DFT results

Formula	Symmetry	System	Functional	Result
tetragonal Bi4SrO6Br2	I4/mmm	-	DFT-LDA	density of states within about 0.4 eV of the Fermi energy 0.163 states/eV per atom
tetragonal Pt5Pd4Mn4	I4/m	-	DFT (PBEsol)	density of states within about 0.4 eV of the Fermi energy 0.908 states/eV per atom; spin polarization P close to the Fermi level 32.57 %; highest spin moment of any atom 3.685 Bohr magnetons
orthorhombic Co2FeMnGe2	Pmc2_1	-	MGGAC	density of states within about 0.4 eV of the Fermi energy 0.513 states/eV per atom; spin polarization P close to the Fermi level -30.76 %; highest spin moment of any atom 3.498 Bohr magnetons
R-phase TiNi	P-3	shear strain of +3.38% between the [0001] and [1-100] directions	HSE06 hybrid DFT	density of states within about 0.4 eV of the Fermi energy 0.719 states/eV per atom
orthorhombic Zn2Ni4TiGe	Immm	-	TM	density of states within about 0.4 eV of the Fermi energy 0.540 states/eV per atom
orthorhombic Ir10TiTa	Pmmm	-2% equibiaxial strain in (001)	r2SCAN meta-GGA	density of states within about 0.4 eV of the Fermi energy 0.706 states/eV per atom; mean in-plane stress (negative in compression) -13.03 GPa
monoclinic Ni4CoSi10	C2/m	[001] axis strained uniaxially by -2%	DFT (PBEsol)	density of states within about 0.4 eV of the Fermi energy 0.233 states/eV per atom; E_strain 4.495 meV per atom; applied uniaxial stress (σ > 0 for tension) -5.495 GPa
triclinic Al12NiCo	P-1	[001] axis strained by +2.4%, remaining dimensions unchanged	DFT (PBEsol)	density of states within about 0.4 eV of the Fermi energy 0.408 states/eV per atom; E_strain 3.287 meV per atom; applied uniaxial stress (σ > 0 for tension) 2.717 GPa
rhombohedral Zn2SbTi3O8	R-3m	+2% equibiaxial strain in (10-10)	DFT (PBEsol)	density of states within about 0.4 eV of the Fermi energy 0.358 states/eV per atom; E_strain 6.697 meV per atom; mean in-plane stress (negative in compression) 4.248 GPa
hexagonal Co6ZrP4	P-6m2	+1.2% equibiaxial strain in (10-10)	DFT-LDA	density of states within about 0.4 eV of the Fermi energy 0.690 states/eV per atom
tetragonal Zr8C4O	P-4m2	-	DFT-LDA	density of states within about 0.4 eV of the Fermi energy 0.550 states/eV per atom
PuAl3	Pm-3m	-	OFR2	density of states within about 0.4 eV of the Fermi energy 1.030 states/eV per atom; highest spin moment of any atom 5.098 Bohr magnetons
monoclinic Sn3Sb2Se3Te3	C2/m	-	OFR2	density of states within about 0.4 eV of the Fermi energy 0.340 states/eV per atom
monoclinic IrCaSr2S6	P2_1/c	-	r2SCAN meta-GGA	density of states within about 0.4 eV of the Fermi energy 0.627 states/eV per atom
FeZrF6	P4/mmm	P4/mmm order with 67% unlike pairs	DFT (PBEsol)	density of states within about 0.4 eV of the Fermi energy 0.397 states/eV per atom; spin polarization P close to the Fermi level -98.70 %; highest spin moment of any atom 3.450 Bohr magnetons; ΔE vs. Fm-3m order 50.24 meV per atom
monoclinic Mn4P3	C2/m	-	HSE06 hybrid DFT	density of states within about 0.4 eV of the Fermi energy 0.316 states/eV per atom; spin polarization P close to the Fermi level -20.95 %; highest spin moment of any atom 3.262 Bohr magnetons